First-principles data

At the vdW-DF-C09 level, the Sb_Si defect in orthorhombic silicon diselenide (1 in 16) shows a cell spin magnetic moment of 1 μB and a maximum spin magnetic moment on a single atom of 0.268 μB.

At the PBEsol level, RhAgTe4 (100) (#10) (20.5 Å film) shows a surface energy γ of 0.34 J/m2.

At the HSE06 level, the As_Pd⁰ defect (14-fold site) in Pd3As (#1) (32-atom cell) shows an electronic density of states near the Fermi level (within about 0.4 eV) of 0.300 states/eV per atom.

At the TASK level, Ba substituting for Rb in RbK2Bi (Fm-3m) (1 in 8) shows a maximum spin magnetic moment on a single atom of 0.078 μB.

At the SOGGA level, Rh substituting for Co (site 1 of 3) in TiRu2IrCo4 (C2/m) (1 in 16) (remark: doubtful: it includes the strain energy of another functional's geometry) shows an energy of substitution of -0.24 eV.

At the r2SCAN+D3(BJ) level, Y substituting for Zr in 1T-ZrTe2 (P-3m1) (1 in 9) shows an electronic density of states near the Fermi level (within about 0.4 eV) of 0.210 states/eV per atom.

According to HSE06, K2Na2HgAs2 (11-20) (#166) (8.0 Å film) has a calculated energy band gap of 0.92 eV.

According to PET-MAD-S 1.6 (machine-learned potential), the N_S defect (next to 1 Mo and 2 Nb) in NbMo2ReS8 (#25) (1 in 16) (remark: doubtful: it includes the strain energy of another functional's geometry) has an energy of substitution of 1.32 eV.

At the r2SCAN level, the Zn_Ru defect (site 2 of 2) in nine-layer rhombohedral barium ruthenate (1 in 6) shows an energy of substitution of 0.00 eV.

According to HISS, NaGaSi (11-20) (#194) (8.2 Å film) has a calculated energy band gap of 0.83 eV.

According to r2SCAN, a 2D slab of Ga2TeSe (#186) (3 layers) has a hole effective mass m_h* harmonically averaged over directions of 0.205 mₑ.

At the PBEsol level, the S_F defect in cesium hexafluoroiodate(V) (CsIF6) (#148) (1 in 18) shows a cell spin magnetic moment of 1 μB and a maximum spin magnetic moment on a single atom of 0.220 μB.